{"formula": "Co3Zn", "sg": "P4/mmm", "xc": "SOGGA", "density of states within about 0.2 eV of the Fermi level [states/eV per atom]": 1.153, "mean Fermi velocity [10⁵ m/s]": 2.568, "spin polarisation near the Fermi level [%]": -67.73, "shear modulus (Hill average) [GPa]": 88.46, "Young's modulus (Hill average) [GPa]": 231.2, "elastic constant C11 [GPa]": 326.7}
{"formula": "GaTiZnZr", "sg": "No. 119", "xc": "HISS+SOC", "density of states within about 0.2 eV of the Fermi level [states/eV per atom]": 0.469, "mean Fermi velocity [10⁵ m/s]": 4.103}
{"formula": "AgBiSn2", "sg": "No. 11", "case": "(100) face, 7.9 Å slab", "xc": "r2SCAN", "density of states within about 0.2 eV of the Fermi level [states/eV per atom]": 0.346}
{"formula": "NOZr4", "sg": "No. 109", "case": "(110) face, 10.7 Å slab", "xc": "r2SCAN", "density of states within about 0.2 eV of the Fermi level [states/eV per atom]": 0.924}
{"formula": "InPd4Sb3", "sg": "No. 44", "case": "(010) face, 16.8 Å slab", "xc": "r2SCAN", "density of states within about 0.2 eV of the Fermi level [states/eV per atom]": 0.534}
{"formula": "Mg4SbSn", "sg": "No. 123", "case": "(101) face, 3.9 Å slab", "xc": "PBEsol", "density of states within about 0.2 eV of the Fermi level [states/eV per atom]": 0.450}
{"formula": "Y2Ta2C3", "sg": "C2/m", "case": "(001) surface, 10.9 Å film", "xc": "r2SCAN", "density of states within about 0.2 eV of the Fermi level [states/eV per atom]": 0.423}
{"formula": "AuBa2Mg", "case": "thin film exposing the (110) face, around 8 Å in thickness, indices relative to the ordered structure's axes, outermost Au exchanged for Ag", "xc": "PBEsol", "density of states within about 0.2 eV of the Fermi level [states/eV per atom]": 1.128}
{"formula": "InIr2Ti", "sg": "No. 123", "case": "(110) face, 4.2 Å slab", "xc": "r²SCAN+rVV10", "density of states within about 0.2 eV of the Fermi level [states/eV per atom]": 0.763}
{"formula": "InLa2Pd6", "sg": "No. 164", "case": "(10-11) face, 7.7 Å slab", "xc": "SG4", "density of states within about 0.2 eV of the Fermi level [states/eV per atom]": 0.390}
{"formula": "CoGaGeRu", "sg": "No. 216", "xc": "PBEsol", "density of states within about 0.2 eV of the Fermi level [states/eV per atom]": 0.460, "mean Fermi velocity [10⁵ m/s]": 2.696, "shear modulus (Hill average) [GPa]": 53.90, "Young's modulus (Hill average) [GPa]": 149.1, "elastic constant C11 [GPa]": 306.5, "elastic constant C12 [GPa]": 164.3}
{"formula": "Ca2CuPd2", "sg": "No. 71", "case": "(100) face, 8.5 Å slab", "xc": "rev-vdW-DF2", "density of states within about 0.2 eV of the Fermi level [states/eV per atom]": 0.344}